First-principles data

## Cu2O(100) with 5.6 bridging OH per nm² (a model of copper's native oxide) versus methylated amorphous SiO2 (a model of SiOCH), with 2.8 Si-CH3 and 1.4 OH per nm², initial uptake of bis(ethylcyclopentadienyl)ruthenium after the inhibitor bis(dimethylamino)dimethylsilane (100 Pa; a layer with a one-molecule gap in each cell wherever it stays, which leaves SiOCH with none), precursor at 10 Pa
transition-state theory on r2SCAN+rVV10 (no better than guessing on published processes) results
remark: this method missed its lab check on sticking probabilities; first steps on ideal surfaces, not a film's selectivity; one patch of a glass that a learned potential made; the limits are for a further step that takes 1 s or no time; the slab may have a lower form; this approach missed its lab check on selectivity; uptake on SiOCH may be too high; uptake on oxidised Cu is rough
lower limit of log10 of the uptake rate on oxidized Cu over that on SiOCH at 150 °C: 11.1
upper limit of the base-10 logarithm of the uptake rate on oxidised copper relative to SiOCH at 150 °C: 15.1